{"compound": "gaseous ZrClBr2", "system": "name: dibromochlorozirconium", "method": "ωB97M-V//ωB97X-D3(BJ)", "Zr 4d share of the orbital emptied by vertical ionization [%]": 72, "Zr 5s share of the orbital emptied by vertical ionization [%]": 21, "share of the orbital emptied by vertical ionization that lies outside the free atoms' occupied shells [%]": 6, "root-mean-square radius of the orbital emptied by vertical ionization [Å]": 1.5}
{"compound": "gaseous ZrCp(NH2)2", "system": "name: diamido(cyclopentadienyl)zirconium", "method": "ωB97M-V//ωB97X-D3(BJ)", "Zr 4d share of the orbital emptied by vertical ionization [%]": 73, "Zr 5s share of the orbital emptied by vertical ionization [%]": 18, "C 2p share of the orbital emptied by vertical ionization [%]": 4, "root-mean-square radius of the orbital emptied by vertical ionization [Å]": 1.7}